With HSE12, we obtain for monoclinic SnHgAgCuTe₄ (C2, #5) (remark: doubtful: it includes the strain energy of another functional's geometry) a ΔH_mix relative to Cu₂HgSnTe₄ (I4̄2m) and Ag₂HgSnTe₄ (I4̄2m) of -0.472 meV/atom.

With HSE12, we obtain for monoclinic Sn₂Hg₂Ag₃CuTe₈ (C2, #5) (remark: doubtful: it includes the strain energy of another functional's geometry) a ΔH_mix relative to Cu₂HgSnTe₄ (I4̄2m) and Ag₂HgSnTe₄ (I4̄2m) of 2.209 meV/atom.